[r²SCAN] Ta2AuAl3 (11-22) in P63/mmc, hexagonal: WF = 4.37 eV